DFT results

[r2SCAN with semicore states] amorphous gallium-zinc oxide (1:1 Ga:Zn), Zn atom (bonded to 4 O at 1.89 to 2.08 Å), no defects, quench #3 (remark: such values missed their lab check; a learned potential made the glass; the sign means little, as η is near 1): ⁶⁷Zn quadrupolar coupling constant C_Q = 18.6 MHz
[HSE06 on r2SCAN geometries] amorphous oxide with a metal composition of In:Ga:Zn = 1:3:6, Zn atom (bonded to 4 O; to 5 O without the defect; 2.63 Å from the defect) at interstitial H (charge -1; as a hydroxyl; nearest metals Zn at 2.3 Å, Zn at 2.3 Å, Zn at 2.6 Å, Zn at 2.7 Å and In at 2.8 Å) (remark: such values missed their lab check; a learned potential made the glass; metals trap two of the electrons, and in HSE06 such forms are almost never as stable as charge +1): ⁶⁷Zn quadrupolar coupling constant C_Q = 20.6 MHz
[HSE06 on r2SCAN geometries] amorphous oxide with a metal composition of In:Ga:Zn = 3:2:1, Zn atom (bonded to 4 O; 3.28 Å from the defect) at interstitial H (charge -1; as H on metal; nearest metals Zn at 1.8 Å, In at 1.8 Å, In at 2.7 Å, Zn at 3.3 Å and Zn at 3.3 Å) (remark: such values missed their lab check; a learned potential made the glass; usually not the lowest form at this charge): ⁶⁷Zn quadrupolar coupling constant C_Q = -9.6 MHz
[LAK on r2SCAN geometries] amorphous indium-zinc oxide (2:1 In:Zn), Zn atom (bonded to 4 O; 3.68 Å from the defect) at interstitial H (charge -1; as H on metal; nearest metals In at 1.8 Å, In at 1.9 Å, In at 3.0 Å, In at 3.4 Å and Zn at 3.7 Å) (remark: such values missed their lab check; a learned potential made the glass; usually not the lowest form at this charge; includes a lasting rearrangement of the glass): ⁶⁷Zn quadrupolar coupling constant C_Q = 32.8 MHz
[LAK on r2SCAN geometries] amorphous gallium-zinc oxide (1:2 Ga:Zn), Zn atom (bonded to 4 O; 3.97 Å from the defect) at an O vacancy holding two H (charge +2; as one H on metal and a hydroxyl; the missing O was bonded to 4 Zn; nearest metals Zn at 1.8 Å, Zn at 1.9 Å, Zn at 2.1 Å, Zn at 2.4 Å and Zn at 3.4 Å) (remark: such values missed their lab check; a learned potential made the glass): ⁶⁷Zn quadrupolar coupling constant C_Q = 35.8 MHz
[LAK on r2SCAN geometries] amorphous indium-zinc oxide (1:1 In:Zn), Zn atom (bonded to 4 O at 1.88 to 2.04 Å), no defects, quench #7 (remark: such values missed their lab check; a learned potential made the glass): ⁶⁷Zn quadrupolar coupling constant C_Q = -20.0 MHz
[LAK on r2SCAN geometries] amorphous Ga-Zn oxide (Ga:Zn = 1:5), Zn atom (bonded to 3 O; 2.99 Å from the defect) at an O vacancy with one H 2.8 Å away (charge -1; as H on metal; the missing O was bonded to 1 Ga and 2 Zn; the metals nearest to the vacant site are Zn at 1.5 Å, Ga at 1.6 Å, Zn at 1.9 Å, Zn at 3.2 Å and Zn at 3.5 Å) (remark: such values missed their lab check; a learned potential made the glass; metals trap two of the electrons, and in HSE06 such forms are almost never as stable as charge +1): ⁶⁷Zn quadrupolar coupling constant C_Q = 57.9 MHz
[LAK on r2SCAN geometries] amorphous gallium-zinc oxide (5:1 Ga:Zn), Zn atom (bonded to 5 O; 3.90 Å from the defect) at an O vacancy (charge +2; the missing O was bonded to 3 Ga; nearest metals Ga at 2.6 Å, Ga at 2.7 Å, Ga at 2.8 Å, Ga at 3.0 Å and Ga at 3.4 Å) (remark: such values missed their lab check; a learned potential made the glass): ⁶⁷Zn quadrupolar coupling constant C_Q = -20.4 MHz
[r2SCAN with semicore states] amorphous indium-zinc oxide (1:2 In:Zn), Zn atom (bonded to 4 O at 1.90 to 2.25 Å), no defects, quench #7 (remark: such values missed their lab check; a learned potential made the glass): ⁶⁷Zn quadrupolar coupling constant C_Q = 39.5 MHz
[LAK on r2SCAN geometries] amorphous oxide with a metal composition of In:Ga:Zn = 1:1:4, Zn atom (bonded to 4 O; 3.51 Å from the defect) at interstitial H (charge -1; as a hydroxyl; nearest metals Zn at 2.5 Å, In at 2.6 Å, Zn at 2.9 Å, In at 2.9 Å and Zn at 3.4 Å) (remark: such values missed their lab check; a learned potential made the glass; metals trap two of the electrons, and in HSE06 such forms are almost never as stable as charge +1; includes a lasting rearrangement of the glass): ⁶⁷Zn quadrupolar coupling constant C_Q = 46.7 MHz
[HSE06 on r2SCAN geometries] amorphous indium-zinc oxide (1:5 In:Zn), Zn atom (bonded to 4 O; 3.58 Å from the defect) at an O vacancy holding one H (charge -1; as H on metal; the missing O was bonded to 2 In and 1 Zn; nearest metals In at 1.7 Å, Zn at 1.8 Å, In at 2.6 Å, Zn at 2.8 Å and In at 3.0 Å) (remark: such values missed their lab check; a learned potential made the glass; it may ionize in a larger cell; metals trap two of the electrons, and in HSE06 such forms are almost never as stable as charge +1): ⁶⁷Zn quadrupolar coupling constant C_Q = 9.2 MHz
[r²SCAN] amorphous In-Ga-Zn oxide (In:Ga:Zn = 3:1:1), Zn atom (bonded to 5 O; 2.70 Å from the defect) at an O vacancy holding one H (charge +1; as H on metal; the missing O was bonded to 2 In, 1 Ga and 1 Zn; nearest metals Ga at 1.7 Å, In at 2.2 Å, In at 2.3 Å, Zn at 2.7 Å and Ga at 3.2 Å) (remark: such values missed their lab check; a learned potential made the glass; includes a lasting rearrangement of the glass): ⁶⁷Zn quadrupolar coupling constant C_Q = -25.6 MHz, ηQ = 0.45
[LAK on r2SCAN geometries] amorphous gallium-zinc oxide (2:1 Ga:Zn), Zn atom (bonded to 4 O; 2.63 Å from the defect) at interstitial H (charge +1; as a hydroxyl; nearest metals Ga at 2.5 Å, Zn at 2.6 Å, Ga at 3.2 Å, Zn at 3.3 Å and Ga at 3.3 Å) (remark: such values missed their lab check; a learned potential made the glass; includes a lasting rearrangement of the glass): ⁶⁷Zn quadrupolar coupling constant C_Q = 34.4 MHz
[LAK on r2SCAN geometries] amorphous indium-zinc oxide (1:3 In:Zn), Zn atom (bonded to 4 O; 2.38 Å from the defect) at interstitial H (charge +1; as a hydroxyl; nearest metals Zn at 2.4 Å, Zn at 2.5 Å, In at 2.6 Å, In at 2.7 Å and In at 2.7 Å) (remark: such values missed their lab check; a learned potential made the glass): ⁶⁷Zn quadrupolar coupling constant C_Q = 27.7 MHz
[r2SCAN with semicore states] amorphous oxide with a metal composition of In:Ga:Zn = 1:4:1, Zn atom (bonded to 5 O at 2.00 to 2.31 Å), no defects, quench #3 (remark: such values missed their lab check; a learned potential made the glass): ⁶⁷Zn quadrupolar coupling constant C_Q = 28.6 MHz
[LAK on r2SCAN geometries] amorphous oxide with a metal composition of In:Ga:Zn = 2:1:3, Zn atom (bonded to 4 O; 3.90 Å from the defect) at two interstitial H from a split H2 (charge 0; as one H on metal and a hydroxyl; the metals nearest to either H are Zn at 1.7 Å, Zn at 1.8 Å, Zn at 2.2 Å, In at 2.6 Å and In at 2.8 Å) (remark: such values missed their lab check; a learned potential made the glass): ⁶⁷Zn quadrupolar coupling constant C_Q = 24.6 MHz